## hexagonal Cs3Cr2Cl9 (P63/mmc)
r²SCAN+U+rVV10 results
rms thermal displacement of Cs atoms parallel to c at 298 K: 0.158 Å
rms thermal displacement of Cs atoms normal to the c axis at 298 K: 0.148 Å
rms thermal displacement of Cr atoms parallel to c at 298 K: 0.125 Å
rms thermal displacement of Cr atoms normal to the c axis at 298 K: 0.122 Å
rms thermal displacement of Cl atoms parallel to c at 298 K: 0.146 Å
rms thermal displacement of Cl atoms normal to the c axis at 298 K: 0.143 Å

## rhombohedral ZnGaPS (R3m)
DFT-r2SCAN results
rms thermal displacement of S atoms parallel to c at 298 K: 0.083 Å
rms thermal displacement of S atoms normal to the c axis at 298 K: 0.088 Å

## monoclinic CaLa2TiO6 (P21/c)
DFT-r2SCAN results
square root of the a-axis mean-square displacement of Ca at 298 K: 0.071 Å
√⟨u_b²⟩ of Ca at 298 K: 0.070 Å
rms thermal displacement of Ca atoms parallel to c at 298 K: 0.073 Å
square root of the a-axis mean-square displacement of La at 298 K: 0.080 Å
√⟨u_b²⟩ of La at 298 K: 0.076 Å
rms thermal displacement of La atoms parallel to c at 298 K: 0.080 Å

## monoclinic YBiO4 (P2/c)
DFT-r2SCAN results
square root of the a-axis mean-square displacement of Y at 298 K: 0.067 Å
√⟨u_b²⟩ of Y at 298 K: 0.068 Å
rms thermal displacement of Y atoms parallel to c at 298 K: 0.070 Å
square root of the a-axis mean-square displacement of Bi at 298 K: 0.062 Å
√⟨u_b²⟩ of Bi at 298 K: 0.071 Å
rms thermal displacement of Bi atoms parallel to c at 298 K: 0.069 Å

## hexagonal LaZnAl11O19 (P63mc)
DFT-r2SCAN results
rms thermal displacement of La atoms parallel to c at 298 K: 0.069 Å
rms thermal displacement of La atoms normal to the c axis at 298 K: 0.074 Å
rms thermal displacement of Zn atoms parallel to c at 298 K: 0.065 Å
rms thermal displacement of Zn atoms normal to the c axis at 298 K: 0.060 Å
rms thermal displacement of Al atoms parallel to c at 298 K: 0.060 Å
rms thermal displacement of Al atoms normal to the c axis at 298 K: 0.055 Å

## tetragonal ordered BeSn0.5Ge0.5P2 (I-4)
DFT-r2SCAN results
rms thermal displacement of P atoms parallel to c at 298 K: 0.077 Å
rms thermal displacement of P atoms normal to the c axis at 298 K: 0.077 Å

## orthorhombic Cr3BO6 (Pnma)
r²SCAN+U results
square root of the a-axis mean-square displacement of Cr at 298 K: 0.052 Å
√⟨u_b²⟩ of Cr at 298 K: 0.051 Å
rms thermal displacement of Cr atoms parallel to c at 298 K: 0.052 Å
square root of the a-axis mean-square displacement of B at 298 K: 0.062 Å
√⟨u_b²⟩ of B at 298 K: 0.061 Å
rms thermal displacement of B atoms parallel to c at 298 K: 0.054 Å

## tetragonal NiMnTeO6 (P42nm)
r²SCAN+U results
rms thermal displacement of O atoms parallel to c at 298 K: 0.061 Å
rms thermal displacement of O atoms normal to the c axis at 298 K: 0.075 Å

## tetragonal BaRu6O12 (P4/n)
DFT-r2SCAN results
rms thermal displacement of Ba atoms parallel to c at 298 K: 0.112 Å
rms thermal displacement of Ba atoms normal to the c axis at 298 K: 0.100 Å
rms thermal displacement of Ru atoms parallel to c at 298 K: 0.050 Å
rms thermal displacement of Ru atoms normal to the c axis at 298 K: 0.063 Å
rms thermal displacement of O atoms parallel to c at 298 K: 0.067 Å
rms thermal displacement of O atoms normal to the c axis at 298 K: 0.077 Å

## trigonal Bi4SnTe7 (P-3m1)
r²SCAN+rVV10 results
rms thermal displacement of Bi atoms parallel to c at 298 K: 0.132 Å
rms thermal displacement of Bi atoms normal to the c axis at 298 K: 0.112 Å
rms thermal displacement of Sn atoms parallel to c at 298 K: 0.130 Å
rms thermal displacement of Sn atoms normal to the c axis at 298 K: 0.115 Å
rms thermal displacement of Te atoms parallel to c at 298 K: 0.114 Å
rms thermal displacement of Te atoms normal to the c axis at 298 K: 0.102 Å

## Na2S2O3 (P21/c)
DFT-r2SCAN results
square root of the a-axis mean-square displacement of O at 298 K: 0.137 Å
√⟨u_b²⟩ of O at 298 K: 0.137 Å
rms thermal displacement of O atoms parallel to c at 298 K: 0.141 Å

## Sr2Ca2As2O (I4/mmm)
r²SCAN+rVV10 results
rms thermal displacement of Sr atoms parallel to c at 298 K: 0.089 Å
rms thermal displacement of Sr atoms normal to the c axis at 298 K: 0.103 Å
rms thermal displacement of Ca atoms parallel to c at 298 K: 0.103 Å
rms thermal displacement of Ca atoms normal to the c axis at 298 K: 0.084 Å
rms thermal displacement of As atoms parallel to c at 298 K: 0.084 Å
rms thermal displacement of As atoms normal to the c axis at 298 K: 0.089 Å

## VO(SeO3) (P21/c)
r²SCAN+U results
square root of the a-axis mean-square displacement of V at 298 K: 0.099 Å
√⟨u_b²⟩ of V at 298 K: 0.069 Å
rms thermal displacement of V atoms parallel to c at 298 K: 0.069 Å
square root of the a-axis mean-square displacement of Se at 298 K: 0.089 Å
√⟨u_b²⟩ of Se at 298 K: 0.077 Å
rms thermal displacement of Se atoms parallel to c at 298 K: 0.078 Å

## ErCuS2 (Pnma)
DFT-r2SCAN results
square root of the a-axis mean-square displacement of Er at 298 K: 0.088 Å
√⟨u_b²⟩ of Er at 298 K: 0.082 Å
rms thermal displacement of Er atoms parallel to c at 298 K: 0.093 Å
square root of the a-axis mean-square displacement of Cu at 298 K: 0.132 Å
√⟨u_b²⟩ of Cu at 298 K: 0.138 Å
rms thermal displacement of Cu atoms parallel to c at 298 K: 0.117 Å

## orthorhombic KBaFeO3 (Cmce)
r²SCAN+U results
square root of the a-axis mean-square displacement of Fe at 298 K: 0.084 Å
√⟨u_b²⟩ of Fe at 298 K: 0.089 Å
rms thermal displacement of Fe atoms parallel to c at 298 K: 0.081 Å
square root of the a-axis mean-square displacement of O at 298 K: 0.134 Å
√⟨u_b²⟩ of O at 298 K: 0.127 Å
rms thermal displacement of O atoms parallel to c at 298 K: 0.110 Å

## chalcopyrite zinc tin diarsenide (I-42d)
r²SCAN+rVV10 results
rms thermal displacement of Zn atoms parallel to c at 298 K: 0.112 Å
rms thermal displacement of Zn atoms normal to the c axis at 298 K: 0.113 Å
rms thermal displacement of Sn atoms parallel to c at 298 K: 0.097 Å
rms thermal displacement of Sn atoms normal to the c axis at 298 K: 0.098 Å
rms thermal displacement of As atoms parallel to c at 298 K: 0.097 Å
rms thermal displacement of As atoms normal to the c axis at 298 K: 0.097 Å